{"compound": "cesium rubidium terbium chloride Cs₂RbTbCl₆", "space_group": "P2₁/c", "method": "r2SCAN+rVV10", "formation energy per atom [eV per atom]": -2.54}